With r2SCAN with HSE06 band edges, we obtain for interstitial Sr in SrAs2O6 (space group P-31m) (in the growth that favours it most) (remark: further charges may be stable) an E_form (EF at midgap) of 3.81 eV.

With DFT-HSE06, we obtain for a (100) slab of ordered Hg0.5Cd0.5Te (space group Pmn2_1) (HgCdTe2 termination above HgCdTe2, from the bulk band edges) an ionization energy of 5.4 eV.

Calculations on a (10-11) slab of TmNaS2 (space group R-3m) (a half-occupied layer of Na termination above S) with DFT-r2SCAN yield a surface energy of 0.8 J/m^2.

With DFT-r2SCAN, we obtain for a (100) slab of Cu2Ba2O5 (space group Pna2_1) (O (out of BaO) termination above Cu, Ba (out of BaO) and O) an energy of filled surface states above the top of the valence band of 0.58 eV and a half the trace of the surface stress tensor (tensile positive) of 0.9 N/m.

Calculations on a (110) slab of Mn5GeB2 (space group I4/mcm) (a half-occupied layer of B termination above Mn4B2) with DFT-r2SCAN yield a work function of 4.3 eV.

Calculations on the (0001) surface of ScZrIn (space group P63/mmc) (ending in ScIn over Zr) with DFT-r2SCAN yield a work function of 3.8 eV.

Calculations on Se vacancy in Mg2SiSe4 (space group Pnma) (site 8d at 0.17 0.52 0.25) with r2SCAN with HSE06 band edges (remark: further charges may be stable) yield a zero-phonon line for electron capture in charge state +1 of 1.87 eV, a lattice relaxation energy for electron capture by the +1 charge state of 1.03 eV, an average phonon energy for electron capture in charge state +1 of 33 meV, a lower limit of the Huang-Rhys parameter for electron capture at q = +1 of 31.3, a classical energy barrier to non-radiative electron capture by the defect in charge state +1 of 0.17 eV and a peak emission energy Eem for electron capture at charge +1 (if radiative) of 0.83 eV.

With r2SCAN with HSE06 band edges, we obtain for Ti vacancy in SrTiO3 (space group P4mm) (in the growth that favours it most) (remark: further charges may be stable; By its imaginary polar vibration the perfect crystal would distort at 0 K, and these numbers are for the undistorted form) an E_form (EF at midgap) of 2.62 eV.

Calculations on a Se vacancy in Mg6SeS5 (space group C2/m) (in the growth regime where the defect forms most readily) with r2SCAN with HSE06 band edges yield a defect formation energy ΔHD,q (q = +2, EF = EV) of -3.24 eV, a defect formation energy ΔHD,q (q = +1, EF = EV) of -1.02 eV, a defect formation energy ΔHD,q (q = 0, EF = EV) of 1.58 eV and a defect formation energy ΔHD,q (q = -1, EF = EV) of 5.59 eV.

With DFT-r2SCAN, we obtain for a (101) slab of Pd2YGe2 (space group I4/mmm) (a half-occupied layer of Y termination above Pd) a half the trace of the surface stress tensor (tensile positive) of 0.9 N/m.

With r2SCAN+U, we obtain for a disordered solid solution of LaTixSc1−xO3 (x = 0.75) (space group Pnma) a formation energy from the elements of -3.7 eV per atom.

With DFT-HSE06, we obtain for a substitutional Sb impurity at the Ge site in ordered Sn0.75Ge0.25O2 (space group Immm) an ε(+/0) − Ev of 2.87 eV and an Ec − ε(+/0) of 0.02 eV.

Calculations on interstitial Sc in Sc6TeO12 (space group R-3) (in the growth that favours it most) with r2SCAN with HSE06 band edges (remark: further charges may be stable) yield an E_form (EF at midgap) of 4.45 eV.

With r2SCAN+rVV10, we obtain for a (100) slab of ordered Cd0.5Zn0.5Se (space group Pmn2_1) (CdZnSe2 termination above CdZnSe2) a calculated energy gap at the surface of 1.32 eV.

With DFT-r2SCAN, we obtain for a (112) slab of AlFe6Ge (space group P4/mmm) (AlFe6Ge termination above AlFe6Ge) a surface energy of 2.0 J/m^2.

With DFT-r2SCAN, we obtain for Bi7Nb3O18 (space group P1) a convex hull distance ΔE_hull of 1 meV atom⁻¹, a cohesive energy Ec of 5.03 eV per atom, a ρ_calc of 8.20 g/cc and an energy of formation including the spin-orbit interaction of -1.827 eV per atom.